Simulation summary

Task: estimate the DFT (LDA) result for wz-ZnO with Mg on 25% of all cation sites, added plane by plane to adjacent (0001) layers (unstrained single-domain Zn₃₆Mg₁₂O₄₈ supercell) (remark: the same calculation in r2SCAN+rVV10 missed its lab check).
Answer: piezoelectric coefficient d33 13.6 pm/V, piezoelectric coefficient d31 -6.3 pm/V, piezoelectric coefficient d15 -12.6 pm/V and d33,f with in-plane substrate clamping, along c 6.73 pm/V

Q: What does r²SCAN+rVV10 give for wz-AlN:Zn,Si with 16.7% Zn and 16.7% Si as percentages of all cation sites (stress-free, Al₃₂Zn₈Si₈N₄₈ SQS supercell, one configuration, monodomain) (remark: this method missed its lab check)?
A: The piezoelectric coefficient d33 is 4.1 pm/V, the piezoelectric coefficient d31 is -1.8 pm/V, the piezoelectric coefficient d15 is -2.8 pm/V and the d33,f with in-plane substrate clamping, along c is 3.07 pm/V.

Task: estimate the r²SCAN+rVV10 result for wz-AlN:Li,V with 4.17% Li and 4.17% V as percentages of all cation sites (stress-free, Al₄₄Li₂V₂N₄₈ SQS supercell, one configuration, monodomain) (remark: this method missed its lab check).
Answer: piezoelectric coefficient d33 6.3 pm/V, piezoelectric coefficient d31 -2.4 pm/V, piezoelectric coefficient d15 -2.3 pm/V and d33,f with in-plane substrate clamping, along c 4.76 pm/V

Q: What does hybrid DFT (HSE06) give for the polar Pca2₁ phase of ZrO₂ with 12.5 cat.% V and N on 6.25% of anion sites (zero stress, single Zr₂₈V₄O₆₀N₄ SQS, single domain, axis 1 ∥ long axis, axis 3 ∥ P (fluorite reference)) (remark: not checked against measurements; the polar phase is strongly distorted; a more distorted form of the stress-free polar phase is lower)?
A: The piezoelectric coefficient d33 is -3.1 pm/V, the piezoelectric coefficient d31 is -8.9 pm/V, the piezoelectric coefficient d32 is 0.7 pm/V, the piezoelectric coefficient d15 is -10.8 pm/V, the piezoelectric coefficient d24 is 10.4 pm/V and the d33,f with in-plane substrate clamping, along c is -4.38 pm/V.

Task: estimate the DFT (r2SCAN) result for wurtzite ZnS alloyed with Cd at 25% of the cation sites (stress-free, Zn₃₆Cd₁₂S₄₈ SQS supercell, one configuration, monodomain) (remark: not checked against measurements).
Answer: piezoelectric coefficient d33 3.3 pm/V, piezoelectric coefficient d31 -2.0 pm/V, piezoelectric coefficient d15 -5.5 pm/V and d33,f with in-plane substrate clamping, along c 1.95 pm/V

Q: What does DFT (r2SCAN) give for wurtzite BeO with Zn on 41.7% of the cation sites (stress-free, one quasi-random Be28Zn20O48 cell, single domain) (remark: not checked against measurements; uncertain, as one strain is very soft)?
A: The piezoelectric coefficient d33 is 3.7 pm/V, the piezoelectric coefficient d31 is -1.9 pm/V and the piezoelectric coefficient d15 is -2.5 pm/V.

Q: What does r²SCAN+rVV10 give for wurtzite GaN with Mg on 12.5% of the cation sites and Si on 12.5% of the cation sites (stress-free, one quasi-random Ga36Mg6Si6N48 cell, single domain) (remark: this method missed its lab check)?
A: The piezoelectric coefficient d33 is 3.2 pm/V, the piezoelectric coefficient d31 is -1.6 pm/V, the piezoelectric coefficient d15 is -3.3 pm/V and the d33,f with in-plane substrate clamping, along c is 2.39 pm/V.

Q: What does DFT (r2SCAN) give for wurtzite AlN with Be on 2.08% of the cation sites and O on 2.08% of the anion sites (stress-free, one quasi-random Al47BeN47O cell, single domain) (remark: the same calculation in r2SCAN+rVV10 missed its lab check)?
A: The piezoelectric coefficient d33 is 4.9 pm/V, the piezoelectric coefficient d31 is -2.0 pm/V, the piezoelectric coefficient d15 is -2.3 pm/V and the d33,f with in-plane substrate clamping, along c is 3.86 pm/V.

Task: estimate the DFT-PBEsol result for wz-AlN:In,Y with 4.17% In and 4.17% Y as percentages of all cation sites (stress-free, Al₄₄In₂Y₂N₄₈ SQS supercell, one configuration, monodomain) (remark: the same calculation in r2SCAN+rVV10 missed its lab check).
Answer: piezoelectric coefficient d33 7.1 pm/V, piezoelectric coefficient d31 -3.0 pm/V, piezoelectric coefficient d15 -3.6 pm/V and d33,f with in-plane substrate clamping, along c 5.05 pm/V

Task: estimate the DFT (LDA) result for polar orthorhombic (Pca21) HfO₂ with Cd on 9.38% of the cation sites and compensating vacancies on 4.69% of the O sites (zero stress, single Hf₂₉Cd₃O₆₁ SQS, single domain, axis 1 ∥ long axis, axis 3 ∥ P (fluorite reference)) (remark: not checked against measurements).
Answer: piezoelectric coefficient d33 -2.4 pm/V, piezoelectric coefficient d31 0.7 pm/V, piezoelectric coefficient d32 -2.4 pm/V, piezoelectric coefficient d15 3.8 pm/V, piezoelectric coefficient d24 8.1 pm/V and d33,f with in-plane substrate clamping, along c -3.08 pm/V

Task: estimate the DFT (r2SCAN) result for wurtzite Al₀.₆₇Sc₀.₃₃N alloyed with Ga at 33.3% of the cation sites (stress-free, Sc₁₆Al₁₆Ga₁₆N₄₈ SQS supercell, one configuration, monodomain) (remark: the same calculation in r2SCAN+rVV10 missed its lab check).
Answer: piezoelectric coefficient d33 15.0 pm/V, piezoelectric coefficient d31 -5.7 pm/V, piezoelectric coefficient d15 -2.7 pm/V and d33,f with in-plane substrate clamping, along c 8.71 pm/V

Q: What does hybrid DFT (HSE06) give for wurtzite AlN with In on 25% of the cation sites, with the dopants filling whole columns along c (stress-free, Al36In12N48 cell, single domain) (remark: the same calculation in r2SCAN+rVV10 missed its lab check)?
A: The piezoelectric coefficient d33 is 5.4 pm/V, the piezoelectric coefficient d31 is -2.4 pm/V, the piezoelectric coefficient d15 is -3.6 pm/V and the d33,f with in-plane substrate clamping, along c is 3.94 pm/V.